[HSE06] rutile SnO2 in P42/mnm, Cr on Sn's site, charge -1, spin 3/2, about D2h symmetry, nucleus: Sn with 6 O at 2.04 to 2.09 Å, 3.68 Å from the atom with the most spin, mean of 4 alike (remark: the isotropic part lacks core polarization): isotropic component of the tin-119 hyperfine tensor = -18.9 MHz, ¹¹⁹Sn dipolar hyperfine coupling T (A∥ = a_iso + 2T) = -1.07 MHz